First-principles data

* V₆C₅(0001) surface (P3₁12), terminated by half a plane of C, with 3 V beneath: r²SCAN γ_avg 3.38 J m⁻², average of the principal surface stresses (mean of both faces, tension positive) 1.4 N/m
* CaZnO2 (Pna21): r2SCAN with HSE06 band edges (remark: only lower bounds) p-type pinning level above the valence band edge 0.39 eV, depth of the n-type pinning level below EC -0.18 eV